{"compound": "IrPtGeSi", "space_group": "#31", "method": "PBEsol", "remark": "without LO-TO splitting", "highest Γ-point phonon frequency [cm-1]": 401}